Simulation summary

Crystal; Case; Theory; Remark; Quadrupole coupling C_Q of ¹⁷O [MHz]
amorphous indium-gallium oxide (1:1 In:Ga); "O atom (bonded to 2 In and 1 Ga; to 1 In and 2 Ga without the defect; 3.39 Å from the defect) at interstitial H (charge -1; as a hydroxyl; nearest metals Ga at 2.4 Å, Ga at 2.4 Å, Ga at 2.6 Å, In at 2.9 Å and In at 3.1 Å)"; HSE06 on r2SCAN geometries; "such values missed their lab check; a learned potential made the glass; it may ionize in a larger cell; metals trap two of the electrons, and in HSE06 such forms are almost never as stable as charge +1; includes a lasting rearrangement of the glass"; 4.57
amorphous InGaZnO4; "O atom (bonded to 1 In, 1 Ga and 2 Zn; 2.96 Å from the defect) at interstitial H (charge +1; as a hydroxyl; nearest metals Zn at 2.4 Å, Zn at 2.5 Å, Zn at 2.5 Å, In at 2.7 Å and Ga at 2.9 Å)"; LAK on r2SCAN geometries; "such values missed their lab check; a learned potential made the glass"; 3.06